| Formula | Space group | System | Functional | Remark | Result |
|---|---|---|---|---|---|
| monoclinic HfO2 | #14 | C_{O}–F_{O} center, charge +2, spin 1/2, on the O site with 3 Hf at a mean 2.08 Å and the O site with 3 Hf at a mean 2.08 Å, about C1 symmetry, nucleus: O with 1 C at 1.45 Å and 3 Hf at 2.20 to 2.21 Å, 1.45 Å from the atom with the most spin | r²SCAN on HSE06 geometries | - | C_Q(¹⁷O) -7.32 MHz; Voronoi spin population of the atom 0.077 electrons |
| alpha-quartz SiO2 | - | B_{Si}–N_{O} center, charge 0, spin 1, about C1 symmetry, nucleus: O with 2 Si at 1.59 to 1.62 Å, 2.73 Å from the atom with the most spin | r²SCAN on HSE06 geometries | the ground state is unsure; HSE06, which gave the structure, may spread the hole too far | C_Q(¹⁷O) -5.11 MHz; Voronoi spin population of the atom 0.033 electrons |
| theta-Al2O3 | - | V_{Al}–V_{O} center, charge -2, spin 1/2, on the Al site with 4 O at a mean 1.77 Å and the O site with 3 Al at a mean 1.83 Å, about Cs symmetry, nucleus: O with 4 Al at 1.81 to 2.02 Å, 1.99 Å from the atom with the most spin | r²SCAN on HSE06 geometries | - | C_Q(¹⁷O) -1.35 MHz; Voronoi spin population of the atom 0.067 electrons |
| monoclinic InGaZnO4 | #10 | Zn_{Ga} defect, Ga and Zn ordered in rows, charge +1, spin 1, about Cs symmetry, nucleus: O with 2 Ga at 1.91 to 2.15 Å and 2 Zn at 1.97 to 2.01 Å, 2.61 Å from the atom with the most spin, mean of 2 alike | DD-PBE0 on HSE06 geometries | the sign means little, as η is near 1 | C_Q(¹⁷O) -2.67 MHz |
| anatase (TiO2) | - | V_{O}–V_{Ti} center, charge -1, spin 1/2, about Cs symmetry, nucleus: O with 2 Ti at 1.98 Å, with the most spin | r²SCAN on HSE06 geometries | this charge is never the stable one | C_Q(¹⁷O) -14.1 MHz; Voronoi spin population of the atom 0.845 electrons |
| wurtzite ZnO | #186 | V_{O} defect, charge +1, spin 1/2, about C3v symmetry, nucleus: O with 4 Zn at 1.92 to 2.01 Å, 3.25 Å from the atom with the most spin, mean of 9 alike | r²SCAN on HSE06 geometries | this charge is never the stable one | C_Q(¹⁷O) -0.86 MHz; Voronoi spin population of the atom 0.025 electrons |
| monoclinic ZrO2 | P21/c | C on O's site, charge +1, spin 1/2, on the O site with 3 Zr at a mean 2.09 Å, about C1 symmetry, nucleus: O with 4 Zr at 2.12 to 2.30 Å, 2.6 Å from the atom with the most spin | DD-PBE0 on HSE06 geometries | this charge is never the stable one; the sign means little, as η is near 1 | C_Q(¹⁷O) 1.00 MHz |
| beta-Ga2O3 | C2/m | N on O's site next to a vacancy of O, charge +2, spin 1/2, on the O site with 4 Ga at a mean 2.01 Å and the O site with 3 Ga at a mean 1.87 Å, about C1 symmetry, nucleus: O with 3 Ga at 1.82 to 1.99 Å, 2.57 Å from the atom with the most spin | r²SCAN on HSE06 geometries | - | C_Q(¹⁷O) 4.05 MHz; Voronoi spin population of the atom 0.068 electrons |